Hg2OTe in I-42d, no. 122 was studied in SevenNet-l3i5 (machine-learned potential) (remark: doubtful: it relaxed to a cell whose proportions differ from the given one's by over 8%), where its formation enthalpy equals -0.1 eV atom⁻¹.

CsInBr2 in R-3m, no. 166 (+2.25% biaxial strain in the (0001) plane, other dimensions held) was studied in mBEEF, where its computed lowest direct band-gap energy E_dir equals 3.545 eV.

CrSnO4 in Cmmm, no. 65 was studied in LDA, where its maximum site-projected spin moment equals 2.203 μ_B.

Cd4SSe3 in R3m (+2% biaxial strain in the (0001) plane) was studied in PET-OMat-S (machine-learned potential) (remark: without LO-TO splitting), where its highest phonon wavenumber at q = 0 (without LO–TO splitting) equals 252 1/cm.